Calculated properties

Co4 La1 Na1 P4 (P4/mmm)
functional: DFT (r2SCAN)
ρ: 5.91 g/cm³
energy above the convex hull of competing phases: 8 meV atom⁻¹
energy of cohesion: 4.51 eV/atom
electronic DOS g(EF): 0.52 per eV per atom

NaLiBaGa2O2N2 (P2/m)
functional: DFT (LDA)
ρ: 5.42 g/cm³
energy above the convex hull of competing phases: 26 meV atom⁻¹

Mg3PN (R-3c)
functional: DFT (r2SCAN)
ρ: 2.72 g/cm³
energy of cohesion: 3.55 eV/atom

Ba2 N2 Zn1 (I4/mmm)
functional: DFT (r2SCAN)
ρ: 5.43 g/cm³
energy above the convex hull of competing phases: -51 meV atom⁻¹
energy of cohesion: 3.63 eV/atom

Hf1 Lu1 N2 (P4/mmm), non-spin-polarized
functional: DFT (r2SCAN)
ρ: 12.92 g/cm³
energy of cohesion: 7.06 eV/atom
electronic DOS g(EF): 0.188 per eV per atom

Cu1 V3 Zn1 (P4/nmm)
functional: DFT (r2SCAN)
ρ: 7.05 g/cm³
energy above the convex hull of competing phases: 14 meV atom⁻¹
energy of cohesion: 3.91 eV/atom
electronic DOS g(EF): 0.79 per eV per atom

In1 Ru5 Sc4 (R-3m)
functional: DFT (r2SCAN)
ρ: 8.15 g/cm³
energy above the convex hull of competing phases: 32 meV atom⁻¹
energy of cohesion: 5.48 eV/atom
electronic DOS g(EF): 0.64 per eV per atom

Cr12 O17 S1 (C2)
functional: r2SCAN+U
ρ: 5.10 g/cm³
energy above the convex hull of competing phases: 61 meV atom⁻¹

Be5Te4S (I-4)
functional: r2SCAN+rVV10
ρ: 4.74 g/cm³
energy above the convex hull of competing phases: 39 meV atom⁻¹
energy of cohesion: 3.83 eV/atom

half-Heusler HfPtGe (F-43m)
functional: DFT (r2SCAN)
ρ: 12.82 g/cm³
energy above the convex hull of competing phases: -242 meV atom⁻¹
energy of cohesion: 6.38 eV/atom

PtGeTe (P213)
functional: r2SCAN+rVV10
ρ: 10.64 g/cm³
energy above the convex hull of competing phases: 24 meV atom⁻¹
energy of cohesion: 4.71 eV/atom

Be1 Pd2 S3 (I-4m2)
functional: DFT (r2SCAN)
ρ: 5.07 g/cm³
energy above the convex hull of competing phases: 18 meV atom⁻¹
energy of cohesion: 4.17 eV/atom

Bi1 In1 (P-6m2)
functional: r2SCAN+rVV10
ρ: 9.05 g/cm³
energy above the convex hull of competing phases: 86 meV atom⁻¹
energy of cohesion: 2.55 eV/atom
electronic DOS g(EF): 0.45 per eV per atom

Ba1 Pt1 Si3 (I4mm)
functional: DFT (r2SCAN)
ρ: 7.02 g/cm³
energy above the convex hull of competing phases: 14 meV atom⁻¹
energy of cohesion: 4.99 eV/atom
electronic DOS g(EF): 0.33 per eV per atom

Ag2 Li1 Pt2 (R-3m)
functional: rev-vdW-DF2
ρ: 13.25 g/cm³
energy above the convex hull of competing phases: 51 meV atom⁻¹
electronic DOS g(EF): 0.34 per eV per atom

Mo2Tc5Ge2 (P3m1)
functional: DFT (r2SCAN)
ρ: 10.60 g/cm³
energy of cohesion: 5.66 eV/atom
electronic DOS g(EF): 0.693 per eV per atom

O6 Re1 Sr2 Zn1 (I4/m)
functional: DFT (r2SCAN)
ρ: 7.00 g/cm³
energy above the convex hull of competing phases: 17 meV atom⁻¹
energy of cohesion: 5.34 eV/atom
electronic DOS g(EF): 0.21 per eV per atom

TaW2 (Fmmm)
functional: DFT (r2SCAN)
ρ: 18.44 g/cm³
energy above the convex hull of competing phases: 51 meV atom⁻¹
energy of cohesion: 8.03 eV/atom
electronic DOS g(EF): 0.41 per eV per atom

Ca3BiTe2 (P-3m1)
functional: r2SCAN+rVV10
ρ: 4.96 g/cm³
energy above the convex hull of competing phases: 74 meV atom⁻¹
energy of cohesion: 3.88 eV/atom
electronic DOS g(EF): 0.31 per eV per atom

Ca1 O2 (P42/mnm)
functional: DFT (r2SCAN)
ρ: 3.09 g/cm³
energy of cohesion: 4.61 eV/atom
measured: Ca1 O2 (I4/mmm): density = 3.23 g/cm³

Al5 Ni1 Ta1 Ti1 (Pmm2)
functional: DFT (r2SCAN)
ρ: 5.93 g/cm³
energy of cohesion: 4.83 eV/atom
electronic DOS g(EF): 0.328 per eV per atom

Cs2 Ge1 Pb1 (P-42c)
functional: DFT (r2SCAN)
ρ: 4.91 g/cm³
energy above the convex hull of competing phases: 10 meV atom⁻¹
energy of cohesion: 2.37 eV/atom

LiCu2TaTe4 (P-42m)
functional: r2SCAN+rVV10
ρ: 6.11 g/cm³
energy above the convex hull of competing phases: 34 meV atom⁻¹
energy of cohesion: 3.97 eV/atom

BeVF4 (Cmcm)
functional: r2SCAN+rVV10
ρ: 3.39 g/cm³
energy above the convex hull of competing phases: 35 meV atom⁻¹
energy of cohesion: 5.30 eV/atom